{"formula": "Co", "sg": "P63/mmc", "case": "Zr at an Co lattice site, (0001)⟨11-20⟩ edge dislocation,, dislocation with 1/3⟨11-20⟩ Burgers vector on the (0001) slip plane, line parallel to ⟨1-100⟩, supercell length 8.7 Å per defect along the line", "xc": "RPBE", "Zr nearest-neighbour distance in bulk [angstrom]": 2.62, "Löwdin partial charge of Zr in bulk material [e]": -0.28, "Hirshfeld μ(Zr), bulk site [Bohr magnetons]": 0.43}